{"formula": "RhAl (rhodium aluminide)", "sg": "Pm-3m", "case": "S at a vacancy trap on the Al sublattice, sulfur with 8 Rh and 5 Al in its coordination shell", "xc": "r2SCAN", "net Bader charge of sulfur [e]": -0.53, "QTAIM atomic basin volume of S [Å^3]": 14.1}
{"formula": "amorphous In-Zn oxide (In:Zn = 1:3)", "case": "O atom (bonded to 1 In and 2 Zn; to 1 In and 3 Zn without the defect; 2.77 Å from the defect) at interstitial H (charge -1; as H on metal; nearest metals Zn at 1.6 Å, In at 1.9 Å, Zn at 2.7 Å, Zn at 3.0 Å and Zn at 3.1 Å)", "xc": "HSE06 on r2SCAN geometries", "remark": "such values missed their lab check; a learned potential made the glass; usually not the lowest form at this charge", "oxygen-17 quadrupolar coupling C_Q [MHz]": 4.75}
{"formula": "the aqueous cleavage of the Si-H bond of SiF3-H by F⁻ with NH4⁺", "case": "3 further explicit waters, etchant at 1 mol/L, its parts already together, associative path", "xc": "ωB97M-V/C-PCM//B3LYP-D4", "remark": "this method missed its lab check; the change with temperature is unreliable", "log10 of the Eyring rate constant per bond (s⁻¹) at 80 °C and 1 M preassociated etchant": 2.4}
{"formula": "amorphous Ga-Zn-O with Ga:Zn = 1:1", "case": "O atom (bonded to 2 Ga and 1 Zn at 1.83 to 2.06 Å), defect-free, melt-quenched sample 6", "xc": "HSE06 on r2SCAN geometries", "remark": "such values missed their lab check; a learned potential made the glass", "oxygen-17 quadrupolar coupling C_Q [MHz]": 5.43}